Simulation summary

TaZnGaAl (space group I-4m2) by rMS-RPBEl → mean density of states in a window of roughly ±0.2 eV centred on E<sub>F</sub> 0.342 states/eV per atom, mean magnitude of the group velocity on the Fermi surface 5.531 10⁵ m/s
B<sub>4</sub>NP<sub>2</sub>Sb (space group #156) by r2SCAN+SOC → mean density of states in a window of roughly ±0.2 eV centred on E<sub>F</sub> 0.107 states/eV per atom
FeCo<sub>4</sub>Mn (space group #191), -1.2% uniaxial deformation along [0001] by r²SCAN (remark: doubtful) → mean density of states in a window of roughly ±0.2 eV centred on E<sub>F</sub> 0.809 states/eV per atom, near-E<sub>F</sub> spin polarization -46.18 %, maximum local spin moment 3.843 Bohr magnetons, strain energy E<sub>s</sub> 0.481 meV/atom, σ (uniaxial, tension positive) -2.194 GPa
Zr4CN3 (space group Pmmm) by WC → mean density of states in a window of roughly ±0.2 eV centred on E<sub>F</sub> 0.322 states/eV per atom
Pd7Li (space group Fm-3m) by r2SCAN+rVV10 → mean density of states in a window of roughly ±0.2 eV centred on E<sub>F</sub> 1.409 states/eV per atom
Y<sub>3</sub>PBi<sub>2</sub> (space group #164) by PBEsol → mean density of states in a window of roughly ±0.2 eV centred on E<sub>F</sub> 0.239 states/eV per atom
Pt<sub>5</sub>Ga (space group #65) by GAM → mean density of states in a window of roughly ±0.2 eV centred on E<sub>F</sub> 0.974 states/eV per atom
W4Cu3 (space group P6/mmm) by r²SCAN → mean density of states in a window of roughly ±0.2 eV centred on E<sub>F</sub> 0.790 states/eV per atom
W3TiC4 (space group P-6m2) by PBEsol (remark: doubtful: two programs disagree under PBEsol) → mean density of states in a window of roughly ±0.2 eV centred on E<sub>F</sub> 0.358 states/eV per atom, maximum local spin moment 0.321 Bohr magnetons
HfZrTi2N4 (space group Cmmm) by HISS (remark: doubtful: the k-mesh, or the interpolation on it, may be too coarse) → mean density of states in a window of roughly ±0.2 eV centred on E<sub>F</sub> 0.308 states/eV per atom
Nb4B2SnAs (space group P-6m2) by WC → mean density of states in a window of roughly ±0.2 eV centred on E<sub>F</sub> 0.397 states/eV per atom
Sc2SnS (space group R-3m) by PBEsol → mean density of states in a window of roughly ±0.2 eV centred on E<sub>F</sub> 0.593 states/eV per atom, mean magnitude of the group velocity on the Fermi surface 3.704 10⁵ m/s
TaMoRh<sub>6</sub> (space group #187) by PBEsol → mean density of states in a window of roughly ±0.2 eV centred on E<sub>F</sub> 0.704 states/eV per atom, arithmetic mean of the Voigt and Reuss shear moduli 155.1 GPa, Hill-averaged Young's modulus 396.7 GPa, elastic stiffness constant C<sub>11</sub> 516.3 GPa, elastic stiffness constant C<sub>12</sub> 187.9 GPa, elastic stiffness constant C<sub>13</sub> 180.4 GPa
IrPt<sub>3</sub> (space group #47) by LDA → mean density of states in a window of roughly ±0.2 eV centred on E<sub>F</sub> 1.501 states/eV per atom, mean magnitude of the group velocity on the Fermi surface 3.310 10⁵ m/s
CoPt3 (space group Pm-3m), +3% biaxial strain in the (001) plane, other dimensions held by r2SCAN+rVV10 (remark: doubtful: the run may have ended in a false, metastable or unconverged electronic or spin state) → mean density of states in a window of roughly ±0.2 eV centred on E<sub>F</sub> 1.177 states/eV per atom, mean magnitude of the group velocity on the Fermi surface 3.195 10⁵ m/s, near-E<sub>F</sub> spin polarization -46.16 %, maximum local spin moment 2.324 Bohr magnetons; vs lab value: unstrained CoPt3 (Cu3Au type, Pm-3m): ordered moment 1.64 μB (for Co, atomically ordered)
YMgAl<sub>4</sub> (space group #216) by WC → mean density of states in a window of roughly ±0.2 eV centred on E<sub>F</sub> 0.704 states/eV per atom
Be<sub>5</sub>Cu (space group #216) by TPSS → mean density of states in a window of roughly ±0.2 eV centred on E<sub>F</sub> 0.156 states/eV per atom
Au<sub>2</sub>Pd<sub>2</sub>In (space group #12), at the lattice parameters of Au<sub>2</sub>Cu<sub>2</sub>In by HSE06 → mean density of states in a window of roughly ±0.2 eV centred on E<sub>F</sub> 0.270 states/eV per atom
VCr (space group #221), at the lattice parameters of VMo by PBEsol → mean density of states in a window of roughly ±0.2 eV centred on E<sub>F</sub> 1.224 states/eV per atom, mean magnitude of the group velocity on the Fermi surface 3.804 10⁵ m/s, maximum local spin moment 0.001 Bohr magnetons, near-E<sub>F</sub> spin polarization -18.43 %
ordered CdS<sub>0.25</sub>Se<sub>0.5</sub>Te<sub>0.25</sub> (space group #160) by PBEsol → mean density of states in a window of roughly ±0.2 eV centred on E<sub>F</sub> 0.186 states/eV per atom
Sr<sub>2</sub>CuAl (space group #160) by r²SCAN → mean density of states in a window of roughly ±0.2 eV centred on E<sub>F</sub> 0.884 states/eV per atom, Drude plasma energy ħω_p averaged over directions 3.372 eV, free-carrier plasma energy in the ab plane 3.692 eV, bare c-axis plasma frequency ω<sub>p</sub>,c 2.619 eV, direction-averaged ρλ 20.45 10⁻¹⁶ Ω m², basal-plane ρλ 18.53 10⁻¹⁶ Ω m²
hexagonal titanium diboride by rSCAN → mean density of states in a window of roughly ±0.2 eV centred on E<sub>F</sub> 0.132 states/eV per atom
TiFeCoSi (space group #216), (001) in-plane biaxial strain of -0.75% by vdW-DF → mean density of states in a window of roughly ±0.2 eV centred on E<sub>F</sub> 0.493 states/eV per atom, mean magnitude of the group velocity on the Fermi surface 2.171 10⁵ m/s, near-E<sub>F</sub> spin polarization 98.22 %, maximum local spin moment 0.586 Bohr magnetons
AuInBi (space group #186) by AM05 → mean density of states in a window of roughly ±0.2 eV centred on E<sub>F</sub> 0.479 states/eV per atom
Cu3O (space group P-31m), at 3 GPa by LDA (VWN) → mean density of states in a window of roughly ±0.2 eV centred on E<sub>F</sub> 0.228 states/eV per atom
NiAuSn<sub>2</sub> (space group #164) by r²SCAN → mean density of states in a window of roughly ±0.2 eV centred on E<sub>F</sub> 0.425 states/eV per atom, mean magnitude of the group velocity on the Fermi surface 7.734 10⁵ m/s
La<sub>3</sub>AlO (space group #221), +1.12% shear deformation between [110] and [001] by r²SCAN → mean density of states in a window of roughly ±0.2 eV centred on E<sub>F</sub> 0.563 states/eV per atom, Drude plasma energy ħω_p averaged over directions 3.851 eV, direction-averaged ρλ 18.82 10⁻¹⁶ Ω m², strain energy E<sub>s</sub> 0.370 meV/atom, τ 0.413 GPa
SnSi6C (space group P3m1) by v2-sregTM → mean density of states in a window of roughly ±0.2 eV centred on E<sub>F</sub> 0.161 states/eV per atom
VTiWSi<sub>6</sub> (space group #3) by HSE06 → mean density of states in a window of roughly ±0.2 eV centred on E<sub>F</sub> 0.290 states/eV per atom
MnSn<sub>4</sub> (space group #229) by PBEsol → mean density of states in a window of roughly ±0.2 eV centred on E<sub>F</sub> 0.560 states/eV per atom, near-E<sub>F</sub> spin polarization 8.53 %, arithmetic mean of the Voigt and Reuss shear moduli 29.61 GPa, Hill-averaged Young's modulus 75.61 GPa, elastic stiffness constant C<sub>11</sub> 103.4 GPa, elastic stiffness constant C<sub>12</sub> 32.95 GPa
MoCuZn (space group #99), at the lattice parameters of MoIrZn by PBEsol → mean density of states in a window of roughly ±0.2 eV centred on E<sub>F</sub> 0.460 states/eV per atom, Drude plasma energy ħω_p averaged over directions 5.260 eV, free-carrier plasma energy in the ab plane 5.740 eV, bare c-axis plasma frequency ω<sub>p</sub>,c 4.136 eV, direction-averaged ρλ 11.07 10⁻¹⁶ Ω m², basal-plane ρλ 9.740 10⁻¹⁶ Ω m²
In<sub>2</sub>At<sub>3</sub> (space group #141) by HSE06 (remark: doubtful: the k-mesh, or the interpolation on it, may be too coarse) → mean density of states in a window of roughly ±0.2 eV centred on E<sub>F</sub> 0.129 states/eV per atom